{"formula": "second transition state in the aqueous cleavage of the Si-Si bond of SiH(OH)2-SiH3 (a cluster model of silicon) by HF with H3O⁺", "case": "3 further explicit waters, etchant at 1 mol/L, its parts already together, associative path; at this point: Si-Si breaks", "xc": "B3LYP-D4/C-PCM", "Si-Si distance (bond to the leaving group) [Å]": 3.244, "magnitude of the imaginary frequency [cm-1]": 127}
{"formula": "second transition state in the aqueous oxidation of the Si-Si bond of SiH2F-SiH3 (a cluster model of silicon) by peracetic acid with HF", "case": "3 further explicit waters, etchant at 1 mol/L, its parts already together, multistep oxidation; at this point: Si-O forms, Si-Si breaks, O-O breaks and 3 H transfers", "xc": "B3LYP-D4/C-PCM", "Si-Si distance (bond to the leaving group) [Å]": 2.445, "magnitude of the imaginary frequency [cm-1]": 486}
{"formula": "second intermediate in the aqueous cleavage of the Si-Si bond of SiF3-Si(SiH3)(GeH3)2 (a cluster model of SiGe) by HF", "case": "3 further explicit waters, etchant at 1 mol/L, associative path; at this point: with the bond broken and a new group on the center", "xc": "B3LYP-D4/C-PCM", "Si-Si distance (bond to the leaving group) [Å]": 4.198}
{"formula": "second transition state in the aqueous oxidation of the Si-Si bond of SiH(SiH3)(OH)-SiH3 (a cluster model of silicon) by H2O2 with HCl", "case": "3 further explicit waters, etchant at 1 mol/L, its parts already together, multistep oxidation; at this point: 2 Si-O bonds form, Si-Si breaks, O-O breaks and H transfer", "xc": "B3LYP-D4/C-PCM", "Si-Si distance (bond to the leaving group) [Å]": 2.415, "magnitude of the imaginary frequency [cm-1]": 449, "Si-O distance (forming bond) [Å]": 2.853, "angle between the forming bond and the bond to the leaving group [degrees]": 106}
{"formula": "third transition state in the aqueous cleavage of the Si-Si bond of Si(OH)3-Si(SiH3)2GeH3 (a cluster model of SiGe) by HF2⁻", "case": "3 further explicit waters, etchant at 1 mol/L, associative path; at this point: H transfer", "xc": "B3LYP-D4/C-PCM", "Si-Si distance (bond to the leaving group) [Å]": 4.696, "magnitude of the imaginary frequency [cm-1]": 853}
{"formula": "the first transition state in the aqueous cleavage of the Si-Si bond of SiH(OSiH3)2-SiH3 (a cluster model of silicon's native oxide) by HF with H3O⁺", "case": "3 further explicit waters, etchant at 1 mol/L, its parts already together, associative path; at this point: Si-F forms and 2 H transfers", "xc": "B3LYP-D4/C-PCM", "Si-Si distance (bond to the leaving group) [Å]": 2.340, "magnitude of the imaginary frequency [cm-1]": 148, "Si-F distance (forming bond) [Å]": 2.089, "angle between the forming bond and the bond to the leaving group [degrees]": 81}
{"formula": "second intermediate in the aqueous oxidation of the Si-Si bond of Si(OH)3-SiH2CH3 (a cluster model of carbon-doped silicon) by peracetic acid", "case": "3 further explicit waters, etchant at 1 mol/L, multistep oxidation; at this point: adduct", "xc": "B3LYP-D4/C-PCM", "Si-Si distance (bond to the leaving group) [Å]": 2.362}
{"formula": "second transition state in the aqueous cleavage of the Si-Si bond of SiH2-Si on an edge of a ten-atom cage cut from silicon and capped with H, as on a (100) face (a cluster model of silicon) by water (helped by H3PO4)", "case": "3 further explicit waters, etchant at 1 mol/L, direct path with no adduct; at this point: 2 H transfers", "xc": "B3LYP-D4/C-PCM", "Si-Si distance (bond to the leaving group) [Å]": 4.156, "magnitude of the imaginary frequency [cm-1]": 774}
{"formula": "intermediate in the aqueous oxidation of the Si-Si bond of SiF3-Si(GeH3)3 (a cluster model of SiGe) by H2O2", "case": "3 further explicit waters, etchant at 1 mol/L, multistep oxidation; at this point: adduct", "xc": "B3LYP-D4/C-PCM", "Si-Si distance (bond to the leaving group) [Å]": 2.360, "Si-O distance (new bond) [Å]": 1.802, "angle between the new bond and the bond to the leaving group [degrees]": 86}
{"formula": "the first intermediate in the aqueous cleavage of the Si-Si bond of SiF2-Si on an edge of a ten-atom cage cut from silicon and capped with H, as on a (100) face (a cluster model of silicon) by OH⁻ with N(CH3)4⁺", "case": "3 further explicit waters, etchant at 1 mol/L, its parts already together, associative path; at this point: adduct", "xc": "B3LYP-D4/C-PCM", "Si-Si distance (bond to the leaving group) [Å]": 2.362, "Si-O distance (new bond) [Å]": 1.697, "angle between the new bond and the bond to the leaving group [degrees]": 124}
{"formula": "fourth transition state in the aqueous cleavage of the Si-Si bond of Si(NH2)3-SiH3 (a cluster model of silicon-rich nitride) by HF2⁻", "case": "3 further explicit waters, etchant at 1 mol/L, associative path; at this point: H transfer", "xc": "B3LYP-D4/C-PCM", "Si-Si distance (bond to the leaving group) [Å]": 4.638, "magnitude of the imaginary frequency [cm-1]": 1352}
{"formula": "second TS in the oxidation of the Si-Si linkage of the SiH(SiH3)2-SiH3 Si cluster by anionic HO2⁻ in aqueous solution", "case": "1 further explicit water, etchant at 1 mol/L, multistep oxidation; at this point: Si-O forms, Si-Si breaks and O-O breaks", "xc": "B3LYP-D4/C-PCM", "Si-Si distance (bond to the leaving group) [Å]": 2.514, "magnitude of the imaginary frequency [cm-1]": 301, "Si-O distance (forming bond) [Å]": 2.592, "angle between the forming bond and the bond to the leaving group [degrees]": 40}